Calculated properties

## Np (P4/nmm, tetragonal)
CHGNet 0.3.0 (machine-learned potential) results
remark: doubtful: it relaxed to a cell whose proportions differ from the given one's by over 8%; without LO-TO splitting
ω$_{max}$(Γ): 130 cm^-1

## In4S2Se3Te (Pm)
PET-MAD-S 1.6+D3(BJ) (machine-learned potential) results
remark: without LO-TO splitting
ω$_{max}$(Γ): 303 cm^-1